Formula	System	Method	Remark	E$_{removal}$ (neutral SiH to infinite separation, unrelaxed) [eV]
Si0.5Ge0.5(100)-(2×1), with one H on each dimer atom	recoil ejection of SiH from the surface, kick 50° from the outward normal at a random open azimuth to the group SiH as a whole, which has 3 Si-Ge bonds to the surface and whose Si lies 1.47 Å below the highest atom, 1.22 nm² cell at 0 K	PBEsol on r²SCAN geometries	not checked against measurements	6.53